Calculated properties

polar orthorhombic Hf0.5Zr0.5O2 (space group 29) with a cation-site Si fraction of 3.12% (σ = 0, Zr16Hf15SiO64 SQS (one configuration), monodomain, direction 1 = longest axis, direction 3 = +P defined from the fluorite structure) was studied in r²SCAN+rVV10 (remark: not checked against measurements), where its 33 component of the piezoelectric stress tensor e equals -1.31 C/m2, its 31 component of the piezoelectric stress tensor e equals -1.54 C/m2, its 32 component of the piezoelectric stress tensor e equals -1.60 C/m2, its 15 component of the piezoelectric stress tensor e equals -0.18 C/m2 and its 24 component of the piezoelectric stress tensor e equals 0.73 C/m2.

the gas-phase dissociation Rh(Me-amd)(C2H4)2⁻ → Rh(C2H4)2 + Me-amd⁻ (Me-amd: N,N'-dimethylacetamidinato) was studied in ωB97M-V//ωB97X-D3(BJ) (remark: not checked against measurements), where its D(0 K) equals 1.64 eV.

Within PBEsol, tetragonal (P42/nmc) HfO2 with Sm on 12.5% of the cation sites and compensating vacancies on 3.12% of the O sites (stress-free, one quasi-random Hf28Sm4O62 cell) (remark: not checked against measurements; the tetragonal cell is distorted, and is tetragonal only on average; nearer to cubic than to tetragonal) is found to have a mean optical dielectric constant of 5.08.

Within CCSD(T)//ωB97X-D3(BJ), the metathesis reaction NbF5 + AlH3 → NbHF4 + AlH2F in the gas phase (remark: not checked against measurements; its basis overbinds saddles with such heavy atoms, so the barrier is probably too low) is found to have a ΔH_TS (298 K, singlet, step 2 of 2, vs. separated reactants) of -90.9 kJ/mol.

Within HSE06 on r²SCAN geometries, an O atom (bonded to 2 In, 1 Ga and 1 Zn; to 1 In, 1 Ga and 1 Zn without the defect; 2.32 Å from the defect) at an O vacancy holding two H (charge 0; as two H on metals; the missing O was bonded to 1 In, 2 Ga and 1 Zn; nearest metals Zn at 1.9 Å, Ga at 2.0 Å, In at 2.2 Å, Ga at 3.0 Å and Ga at 3.2 Å) in amorphous In-Ga-Zn-O (In:Ga:Zn = 1:2:1) (remark: such values missed their lab check; a learned potential made the glass; includes a lasting rearrangement of the glass) is found to have a C_Q(¹⁷O) of -2.44 MHz.

Within RPBE//rev-vdW-DF2, the reaction CH3CH2I* → CH2CH2I* + H* on Ru(0001) precovered with 5.9 CH3 per nm² (1.02 nm² cell) (remark: the saddle is mainly another motion than the bond's breaking; the clean surface's value is doubtful; further bonds break past the saddle; the top lies below the separated reactants or products) is found to have a TS energy shift, covered minus clean surface, gas-referenced of 0.60 eV.

Within r²SCAN+rVV10//rev-vdW-DF2, CHNH_ads → HCN_ads + H_ads on silicon-terminated Mo3Si(110) (remark: the same calculation in rev-vdW-DF2 missed its lab check) is found to have an E_TS − E_IS, with the adsorbed reactant as initial state of 1.51 eV.

Within HSE06, a native O interstitial (O_i) in magnesia (MgO) (charge -1, spin 1/2, about D3d symmetry, nucleus: Mg with 6 O at 2.11 to 2.17 Å, 2.63 Å from the atom with the most spin, mean of 2 alike) (remark: this charge is never the stable one; the isotropic part lacks core polarization) is found to have an isotropic hyperfine constant a(²⁵Mg) of 0.83 MHz and a ²⁵Mg axial hyperfine parameter b (A∥ = a + 2b) of -0.22 MHz.

Within B3LYP-D4/C-PCM with no outer waters, aqueous [Cd(H3SiO4)(H2O)5]⁺ (octahedral, singlet, ligand bound by 1 O, protonated at O ×3; ligand, in any protonation state: silicate) is found to have a bond distance d(O–H) for the H with the most positive atomic charge of 0.971 angstrom, a zero-point vibrational energy (ZPVE) of 442.2 kJ/mol and a Cd coordination number of 6.

The etch step (*Si)GeHF2 + HCl(g) → *SiH + GeHClF2(g) (HCl breaking the last Ge-Si back bond) on Si(111) surface with each topmost Si atom bonded to one H atom (1.15 nm² surface cell) was studied in r²SCAN+rVV10, where its outward dipole moment of the cell at the TS relative to the unreacted surface equals -0.05 e Å, its net charge on the reacting Si atom at the transition state from Hirshfeld population analysis equals 0.05 e, its net charge on the reacting Ge atom at the transition state from Hirshfeld population analysis equals 0.47 e, its net charge on the reacting Cl atom at the transition state from Hirshfeld population analysis equals -0.17 e, its net charge on the reacting H atom at the transition state from Hirshfeld population analysis equals -0.01 e and its post-reaction outward dipole of the simulation cell minus that of the pre-reaction surface (any gas-phase product excluded) equals 0.28 e Å.

the gas-phase ion-pair formation e⁻ + Ir(acac)(chd) → Ir(chd)⁺ + acac⁻ + e⁻ (acac: acetylacetonato, chd: 1,3-cyclohexadiene) was studied in B2GP-PLYP-D3(BJ)//ωB97X-D3(BJ) (remark: not checked against measurements), where its thermochemical threshold at 0 K equals 8.57 eV.

AlN in the flat-layer P6_3/mmc-type hexagonal structure (planarity imposed), 33.3% of cation sites occupied by Lu (pinned to the wurtzite polymorph's (0001) surface mesh, biaxial in-plane strain of -2%, cation disorder from a single Al32Lu16N48 SQS) was studied in r²SCAN+rVV10, where its average Bader charge per Al atom equals 2.50 e, its average Bader charge per Lu atom equals 1.90 e and its average Bader charge per N atom equals -2.30 e.

Within RPBE, a Mn adatom on bare TiN(100) (remark: the same calculation in r2SCAN+rVV10 missed its lab check on metal adatoms; the program warned about an electronic state) is found to have an adsorption energy relative to the free atom (negative = bound) of -1.018 eV.

Within HSE06 ΔSCF, a Si atom (bonded to 1 F at 1.62 Å, 1 N at 1.74 Å and 2 Si at 2.33 to 2.36 Å; bonded to the added F; 1.3 Å into the Si from the interface) at a regular Si-Si bond with added F (charge -1; 1.2 Å into the Si from the interface) in a stack of nitrided Si(001)/SiO2 stack (remark: atoms' shifts narrowly missed their lab check; one small model of the interface; atoms move off their sites; the frozen core made Si's shifts 12% too large in test molecules) is found to have a ΔE_B(Si 2p) referenced to the mean E_B inside the Si without the defect of 1.32 eV.

the reaction SiHN(CH3)2* → SiN(CH3)2* + H* on Si-terminated ZrSi2(021) (axes c < a < b) was studied in rev-vdW-DF2 (remark: not checked against measurements), where its reaction energy E_rxn, non-interacting separate adsorbates equals -0.66 eV.

wurtzite GaN with 16.7% Gd on the cation sublattice ((0001) thin film under -2% biaxial strain, one quasirandom Ga40Gd8N48 supercell, monodomain state) was studied in r²SCAN+rVV10, where its frozen-ion piezoelectric stress coefficient e33 equals -0.99 C/m2, its ionic contribution to the piezoelectric coefficient e33 equals 1.75 C/m2 and its elastic stiffness coefficient C33, clamped-ion contribution equals 412 GPa.

A native Al interstitial (Al_i) in AlRe2 in I4/mmm, tetragonal (Al interstitial forming an Al-Re dumbbell on an Re lattice site, lowest found) was studied in r²SCAN + dilute-defect thermodynamics with r²SCAN vibrations (remark: not checked against measurements), where its log10 of the equilibrium defect concentration per lattice site at 400 °C in the stoichiometric crystal equals -54.3, its log₁₀ of the thermal-equilibrium defect concentration per lattice site at 400 °C for an 0.2 at.% Al excess equals -49.5 and its log₁₀ of the thermal-equilibrium defect concentration per lattice site at 400 °C for an 0.2 at.% Re excess equals -59.2.

Within r²SCAN + T-matrix and Boltzmann transport, a B interstitial (B_i) in cubic diamond (carbon) (charge -1, defect conc. 1E20 cm-3, w/o free-carrier scattering) (remark: this method missed its lab check on dopants that give free carriers) is found to have a lattice thermal conductivity at room temperature with defect scattering from force-constant changes only (defect mass neglected) of 804 W/m·K.

Within r2SCAN, Gd on Zr's site in HfZrO4 in Cmmm is found to have a QTAIM charge of the Gd atom with the defect in the -1 charge state of 2.22 e.

Within r²SCAN ΔSCF on HSE06 geometries, an O atom (bonded to 3 Si at 1.75 to 1.88 Å; 4.6 Å from the defect's centre; 4.8 Å into the amorphous SiO2 from the interface) at an O vacancy (charge +2; 4.4 Å into the amorphous SiO2 from the interface) in a stack of atomistic model 2 of the all-amorphous SiO2-on-InGaZnO4 stack (remark: atoms' shifts narrowly missed their lab check; one small model of the interface; not converged with the cell's size; includes this model's interface dipole) is found to have an O 1s XPS peak shift toward higher binding energy from the average position inside the amorphous InGaZnO4 before the defect is introduced of 4.93 eV.

A Zn atom (neighbours O at 1.95, 1.98 and 2.12 Å; H at 1.63 Å; nearest metal In at 2.95 Å; 1.63 Å from the defect) at an O vacancy holding one H (charge +1; as H on metal; the missing O was bonded to 1 In and 3 Zn; nearest metals Zn at 1.9 Å, Zn at 2.0 Å, Zn at 2.1 Å, Zn at 2.7 Å and In at 3.0 Å) in amorphous InZnO_x (In/Zn = 1/1) was studied in LAK on r²SCAN geometries (remark: such values missed their lab check; a learned potential made the glass; includes a lasting rearrangement of the glass), where its C_Q(⁶⁷Zn) equals 26.2 MHz and its asymmetry parameter η of the electric field gradient tensor equals 0.72.

Hf(OEt)4 adsorbed on bare Cu(111) (non-dissociative adsorption, θ = 0.67 nm⁻²) was studied in rev-vdW-DF2, where its length of the shortest adsorbate-to-surface Hf-Cu bond equals 2.94 angstrom.

flake-C10 adsorbed on Ir(111) (flake-C10: two fused rings of six bare carbon atoms) was studied in rev-vdW-DF2, where its net Bader charge of the adsorbate equals -1.39 e, its ΔΦ (after minus before adsorption) at one adsorbate per 1.61 nm² equals -0.18 eV and its highest unscaled harmonic adsorbate frequency ω_max equals 1268 cm-1.

The reaction PH3(g) → PH2* + H* (dissociative adsorption; PH2 goes to the Ga rest atom and H to the Ga adatom) at an adatom and the nearest rest atom (bare Ga and bare Ga) on GaN(0001)-(2×2)-Ga_ad, clean surface (1.05 nm² surface cell) was studied in r²SCAN+rVV10, where its r(P-Ga), bond formed, in the product geometry equals 2.35 angstrom and its r(H-Ga), bond formed, in the product geometry equals 1.82 angstrom.